First-principles data

Calculations on the band of the antisymmetric Ge-H stretch of GeH2 bonded to Ge and Si (one mode per cell) at the reacting site after the step Ge2H6(g) → Ge2H5* + H* (at the two atoms of one dimer (bare Si and bare Si)) on otherwise H-covered Si(001)-2×1 (2.4 nm² cell) with PBEsol (remark: not checked against measurements; the product may have lower forms) yield a per-cell infrared absorption intensity for light polarized normal to the surface of 4.9 km/mol.

Calculations on an O atom (bonded to 1 In, 1 Ga and 2 Zn at 1.82 to 2.26 Å) in amorphous mixed oxide of indium, gallium and zinc in the atomic proportions 1:1:2 (defect-free, melt-quenched sample 8) with HSE06 on r²SCAN geometries (remark: such values missed their lab check; a learned potential made the glass) yield a C_Q (e²qQ/h) of ¹⁷O of 4.77 MHz.

With PBEsol, we obtain for an isolated Bi adatom at the B-type step (triangular microfacet) on Pt(111) (remark: the same calculation in r2SCAN+rVV10 missed its lab check on metal adatoms) an adatom adsorption energy at the lower step edge, referenced to the isolated atom (negative if bound) of -5.280 eV.

With PBEsol, we obtain for the band of the Si-O stretch of OH bonded to Hf and Si (one mode per cell) at the reacting site before the step O-H* + (O)2HfCl2* → (O)3HfCl* + HCl (earlier: HfCl4 binds at O-H and loses Cl as HCl, then the grafted group loses Cl as HCl to another O-H) on a-SiO2 surface at a coverage of 4.1 OH/nm² (cell area 1.5 nm²) (remark: such values missed their lab check in r2SCAN+rVV10; one small patch, and a learned potential made the glass) a wave number (harmonic) of 794 1/cm.

Calculations on IrSi [Pnma] (MnP-type, b < a < c, (100)[010] shear, all other stress components relaxed) with r2SCAN yield a strain along the plane normal under 17.5% shear of 0.4 %.

With r2SCAN, we obtain for Si diffusion via vacancies in Mo3Al [Pm-3n] (initial configuration Si on Mo site plus V(Mo), ground-state pair has Si shifted to the Al site) (remark: not checked against measurements; an upper bound; activation energies built on it missed their lab check) an activation energy for migration in three dimensions of 2.91 eV and an E_saddle,max (solute hops) − E_min (solute–vacancy pair) of 2.20 eV.

Calculations on the aqueous cleavage of the Si-O bond of Si(C(CH3)3)(CH3)2-OSiH3 (a cluster model of a silylated oxide or low-k film) by HF (microsolvated by 3 additional H2O, c(etchant) = 1 mol/L, direct path without an adduct) with ωB97M-V/C-PCM//B3LYP-D4 (remark: this method missed its lab check) yield a free energy of the pre-reaction complex with respect to the isolated reactants at 25 °C of 31.8 kJ mol⁻¹, a free-energy barrier from the separated reactants at 25 °C for forming Si–F and breaking Si–O with 4 H transfers of 132.3 kJ mol⁻¹ and a ΔG(separated reactants → product complex) at 25 °C of 19.8 kJ mol⁻¹.

With optB88-vdW//rev-vdW-DF2, we obtain for the reaction of Rh(CH2CHCH2)3(g) with 3/2 CH3OH(g) to give Rh(s), 3 CH3CHCH2(g) and 3/2 HCHO(g) (remark: this method missed its lab check, putting depositions too far uphill) an E_elec(products) − E_elec(reactants) of -0.29 eV, a reaction free energy at 200 °C with each gas at 1 bar of -2.22 eV, a reaction free energy at 300 °C with each gas at 1 bar of -2.58 eV and a reaction free energy at 400 °C with each gas at 1 bar of -2.94 eV.

Calculations on an As vacancy near the pseudomorphic In0.5Al0.5As/In0.5Ga0.5As(001) interface (In0.5Al0.5As side of interface 2, d = 8.1 Å, NN = 2 Al + 2 In) with HSE06 (remark: one site in one model; one charge is only metastable; includes a wider rearrangement of the stack; this method missed its lab check; includes rebonding) yield a vertical transition level relative to the valence band maximum of In0.5Ga0.5As, q = -2 → -1 of 0.72 eV, a reorganization energy in the final charge state, q = -2 → -1 of 0.58 eV and an offset ΔQ of the potential energy minima in the configuration coordinate diagram, -1/-2 of 13.6 amu^½ Å.

With r²SCAN+rVV10, we obtain for the band of the S-C stretch of CH2 bonded to C and S (one mode per cell) at the reacting site after the step OH* + EtSH → SEt* + H2O on hydroxylated monoclinic HfO2(-111) slab carrying 2.3 bridging and 2.3 terminal OH groups per square nanometer (cell area 1.3 nm²) (remark: not checked against measurements; the product may have lower forms) a per-cell infrared absorption intensity for light polarized normal to the surface of 0.1 km/mol.

Calculations on Pt on Ga's site in wurtzite GaN [P63mc] (charge +1, spin 1, about Cs symmetry, nucleus: Ga with 4 N at 1.93 to 1.96 Å, 3.22 Å from the atom with the most spin) with DD-PBE0 on HSE06 geometries (remark: the ground state is unsure) yield a ⁶⁹Ga quadrupole coupling constant of 9.74 MHz and a net unpaired spin inside the atomic Voronoi polyhedron of 0.002 electrons.

With HSE06, we obtain for an O atom (bonded to 1 H at 1.04 Å and 2 Ga at 1.84 to 1.98 Å; bonded to the added H; 4.6 Å into the amorphous InGaZnO4 from the interface) at a Ga vacancy with added 3 H (charge 0; 3.0 Å into the amorphous InGaZnO4 from the interface) in a stack of a-SiO2 on a-InGaZnO4 (remark: one small model of the interface; includes a wider rearrangement of the stack; an unsure alignment; atoms move off their sites) an O IAO charge (ground state) of -0.76 e.

With r²SCAN on PBEsol geometries, we obtain for randomly placed W atoms on Ru sites in Ru [P63/mmc] (3.1 per 100 lattice sites) an electronic density of states at the Fermi energy, N(EF) of 0.79 states/(eV atom).

With PBE0-D3(BJ), we obtain for the gas-phase reaction Sc(OMe)3 + H2O → Sc(OH)(OMe)2 + MeOH (remark: not checked against measurements) a ΔS_rxn at 298 K and 1 bar of 23 J/(mol K).

With ωB97M-V/SMD//B3LYP-D4, we obtain for the aqueous cleavage of the Al-As bond of AlCl2(H2O)-AsH2 (a cluster model of AlAs) by OH⁻ (3 further explicit waters, etchant at 1 mol/L, hydrolysis) (remark: this method missed its lab check; the change with temperature is unreliable; the metal has fewer neighbors than in many solids, so may react far more easily than its film; the metal may hold too few waters; ωB97M-V's barriers on metals are below measured ones) a free energy of activation ΔG_act (80 °C, max. rise from reactants or any prior minimum) of 36.3 kJ mol⁻¹ and a log10 k (Eyring, per bond, k in s⁻¹, 80 °C, 1 M etchant) of 7.5.

Calculations on an O atom (bonded to 3 In and 1 Zn; 2.59 Å from the defect) at an O vacancy holding two H (charge 0; as two H on metals; the missing O was bonded to 4 In; nearest metals In at 2.1 Å, In at 2.2 Å, In at 2.4 Å, In at 2.6 Å and In at 3.8 Å) in amorphous mixed oxide of indium, gallium and zinc in the atomic proportions 3:1:1 with r2SCAN (remark: not checked against measurements; a learned potential made the glass; the structure isn't a minimum in HSE06; with the core hole its sign may differ) yield an initial-state oxygen 1s core-electron binding energy minus its mean value in the film without defects of 0.24 eV and an initial-state O 1s core-level shift (CLS) from the same atom's binding energy in the pristine structure of 0.32 eV.

Calculations on the gas-phase dissociative ionization e⁻ + NiCl2(tmeda) → NiCl(tmeda)⁺ + Cl + 2 e⁻ (tmeda: tetramethylethylenediamine) with PBE0-D3(BJ)//ωB97X-D3(BJ) (remark: not checked against measurements) yield a 0 K thermochemical threshold energy of 9.63 eV.

Calculations on Ti_2 cluster on β-Si3N4(10-10) with 4.5 NH2 and 4.5 NH groups per nm² (best structure from the search, no reaction with the substrate) with PBEsol (remark: the same calculation in r2SCAN+rVV10 missed its lab check; may include a change of the surface itself; rests on an intact structure that is metastable against reacting with the surface; the flat form isn't level) yield an Eb/n relative to isolated adatoms (positive = attractive) of 1.29 eV and an energy cost of splitting off one atom as an isolated adatom of 2.59 eV.

Calculations on AlP (F-43m) with C on 3.12% of the Al sites (7.6×10²⁰ cm⁻³) (periodic array of neutral dopants, at the undoped r2SCAN lattice, no spin-orbit coupling) with r2SCAN (remark: not checked against measurements) yield a calculated doped-minus-undoped band gap difference using the host-like band edges of -0.030 eV.

Calculations on an O atom (bonded to 4 Zn; 3.40 Å from the defect) at an O vacancy holding one H (charge -1; as H on metal; the missing O was bonded to 4 Zn; nearest metals Zn at 1.6 Å, Zn at 1.7 Å, Zn at 1.7 Å, Zn at 2.2 Å and Zn at 3.5 Å) in a-GaZnO (Ga:Zn = 1:5) with r2SCAN (remark: not checked against measurements; a learned potential made the glass; metals trap two of the electrons, and in HSE06 such forms are almost never as stable as charge +1; without the cell's charged background, about 0.2 eV higher per unit of positive charge; with the core hole its sign may differ) yield an initial-state oxygen 1s core-electron binding energy minus its mean value in the film without defects of -0.20 eV and an initial-state O 1s core-level shift (CLS) from the same atom's binding energy in the pristine structure of -0.20 eV.

Calculations on acid-promoted hydrolysis of the Si–C linkage in SiF3–CH2CH2SiH3 (model compound for SiC or SiCO) with aqueous H3O⁺ (associative pathway, 3 additional explicit waters, etchant concentration 1 mol/L) with ωB97M-V/C-PCM//B3LYP-D4 (remark: this method missed its lab check; in ωB97M-V/SMD it lies below a neighboring minimum, so is no barrier from that side; probably too high, as the hydronium must stay beside the bond) yield a Gibbs free energy of the first transition state (Si-O bond formation) relative to the separated reactants at 25 °C of 76.3 kJ mol⁻¹.

Calculations on an In atom (bonded to 6 O; 2.57 Å from the defect) at interstitial H (charge +1; as a hydroxyl; nearest metals Zn at 2.5 Å, In at 2.6 Å, In at 2.6 Å, In at 3.0 Å and Zn at 3.2 Å) in a-InZnO (In:Zn = 5:1) with HSE06 on r²SCAN geometries (remark: such values missed their lab check, which had only other elements; a learned potential made the glass) yield a QCC C_Q for In-115 of 242 MHz.

Calculations on a wurtzite Al0.67Sc0.33N(0001) thin-film capacitor with its top and bottom Pt(111) electrodes shorted together (8 cation planes thick, ordered alloy with zigzag chains of the rarer cation, fcc Pt strained to fit the film, single domain, with 1/3 O added for each outermost cation at its top interface) with spin-polarized r²SCAN+rVV10 on geometries relaxed without spin (remark: not checked against measurements; an interface reacted) yield an energy asymmetry between the polar states, E(Pup) − E(P_down) of -0.07 J/m2.

With rev-vdW-DF2, we obtain for the reaction Si3H8* → SiH3SiHSiH3* + H* on Si-terminated tetragonal MoSi2(112) precovered with 5.6 I per nm² (1.24 nm² cell) (remark: this method missed its lab check on clean surfaces' barriers; the surface itself rearranges; the layer rearranges into a higher form than its reference, and a lower one may exist; the barrier may be far too high, as the path may not begin at the reactant's lowest pose; the search may have missed a lower arrangement of the layer) an Ea of the reverse step, with the products adsorbed apart as the reference of 1.24 eV.

With r2SCAN, we obtain for the P63mc phase of GaN incorporating 2.7×10²¹ Y atoms per cm³ in place of 6.25% of its Ga atoms (non-SOC calculation, ordered array of neutral impurities, host at its undoped r2SCAN lattice constants) (remark: not checked against measurements) a root-mean-square matrix element for electron scattering by dopants, multiplied by the cell volume, at wavevector transfer 0.61 Å⁻¹ and 1.21 eV from the band edge of 37 eV Å³.

Calculations on Co substituting for Al in w-AlN (charge 0, spin 2, about Cs symmetry, nucleus: Al with 4 N at 1.88 to 1.90 Å, 3.13 Å from the atom with the most spin, mean of 2 alike) with HSE06 (remark: the isotropic part lacks core polarization) yield an isotropic ²⁷Al HFCC of 1.06 MHz and a ²⁷Al anisotropic hyperfine constant b (A∥ = a + 2b) of 0.62 MHz.

Calculations on an O atom (bonded to 2 Ga and 1 Zn; 2.41 Å from the defect) at interstitial H (charge -1; as H on metal; nearest metals Zn at 1.7 Å, Ga at 1.8 Å, Zn at 2.6 Å, Ga at 2.7 Å and Zn at 2.7 Å) in a-GaZnO (Ga:Zn = 1:1) with r2SCAN (remark: such values missed their lab check; a learned potential made the glass; usually not the lowest form at this charge) yield a C_Q (e²qQ/h) of ¹⁷O of 5.24 MHz and a quadrupole asymmetry parameter η of 0.34.

Calculations on the ligand transfer F* + CH3OH → OCH3* + HF, which hands OCH3 to a top Zn atom (originally bonded to 4 F and 1 O) on surface-fluorinated wurtzite ZnO(10-10), θ(F) = 11.9 nm⁻² (1.34 nm² surface cell) with RPBE//r²SCAN+rVV10 (remark: not checked against measurements; the surface is metastable, as it has a lower form) yield an adsorption energy of the unreacted molecule (negative = exothermic) of 0.01 eV, a ΔE (separated reactants → separated products) of 0.20 eV, a reaction energy before product desorption, relative to the separated reactants of 0.22 eV and an energy to desorb the gaseous product of -0.02 eV.

With HSE06 on r²SCAN geometries, we obtain for an O atom (bonded to 1 In, 1 Ga and 1 Zn at 1.82 to 2.04 Å) in amorphous In-Ga-Zn oxide (In:Ga:Zn = 1:2:1) (defect-free, quenched sample 6) (remark: such values missed their lab check; a learned potential made the glass) a C_Q (e²qQ/h) of ¹⁷O of 5.80 MHz.

Calculations on the reaction Si3H8* → SiH3SiH2* + SiH3* on Si-terminated CoSi2(111) precovered with 9.0 Cl per nm² (1.12 nm² cell) with RPBE//rev-vdW-DF2 (remark: not checked against measurements; the surface itself rearranges; the layer rearranges into a higher form than its reference, and a lower one may exist; an adsorbed state may be short-lived; may include a further rebuilding of the surface) yield a reaction energy with each species adsorbed separately of 3.81 eV.

With optB88-vdW//rev-vdW-DF2, we obtain for the reaction Cu(P(CH3)3)Cp(g) + 1/2 CH3CH(CH3)OH(g) → Cu(s) + CpH(g) + P(CH3)3(g) + 1/2 CH3C(CH3)O(g) (remark: this method missed its lab check, putting depositions too far uphill) an E_elec(products) − E_elec(reactants) of -0.04 eV, a reaction free energy at 200 °C with each gas at 1 bar of -0.81 eV, a reaction free energy at 300 °C with each gas at 1 bar of -0.95 eV and a reaction free energy at 400 °C with each gas at 1 bar of -1.08 eV.

With PBEsol + Kubo-Greenwood, we obtain for Al randomly substituted for Si in TiSi2 [Fddd] (mean over directions with stationary atoms, defect-to-lattice-site ratio 11.9:100, or 18% of the silicon positions) a residual (zero-temperature) resistivity of 29.5 μΩ cm and a concentration-normalised residual resistivity of the defects of 2.5 μΩ cm per % of sites.